DFT results

| Crystal | Symmetry | Theory | Remark | Result |
|---|---|---|---|---|
| film of Bi2In4S9(001) on GeSe(001) | - | r2SCAN+rVV10 with HSE06 band edges | this method missed its lab check | conduction offset (film less substrate) -1.08 eV |
| NiCoSi | Pnma, #62 | r2SCAN meta-GGA | - | Curie temperature 100 K; mean field temperature 126 K; Curie Weiss temperature 126 K |